Compound & System & Functional & Remark & Distance from the Zr solute to the nearest Al atom [angstrom] & Bader charge of the zirconium solute [e] & V$_{Voronoi}$ of the Zr solute [Å³] \\
\hline
fcc Al Σ3(111)[1$\bar{1}$0] symmetrical tilt grain boundary with Zr solute & most stable site, one solute atom per 0.83 nm² & r2SCAN meta-GGA & may depend on the cell's size & 2.86 & 0.78 & 16.7 \\